Calculated properties

Compound & Symmetry & Theory & Result \\
\hline
MnFeO2 & C2/m & r2SCAN+U & density 5.61 g/cm^3; E_hull (compound itself excluded from the hull) 28 meV/atom \\
rhombohedral CoSrGe2O6 & R3, No. 146 & r2SCAN+U & volume 11.2 Å^3/atom \\